Computed values

formula, symmetry, method, remark, energy of formation [eV/atom]
NiGe, F-43m, WC, doubtful: it includes the strain energy of another functional's geometry, 0.29
tetragonal Mn₂CoGaN, "P4/mmm, no. 123", PET-OMat-S (machine-learned potential), -, -0.30